Computed values

According to B3LYP-D4/C-PCM with no outer waters, aqueous [Mn(C4H4O6)(H2O)3] (octahedral, sextet, ligand bound by 1 alcohol OH and 2 carboxyl O, protonated at alcohol O and coordinated alcohol O; ligand, in any protonation state: L-tartrate) has a shortest bond length from Mn to the ligand's carboxyl O of 2.145 Å, a longest bond length from Mn to the ligand's carboxyl O of 2.159 Å, a bond length from Mn to the ligand's alcohol OH of 2.269 Å, a shortest bond length from Mn to water of 2.206 Å and a longest bond length from Mn to water of 2.229 Å.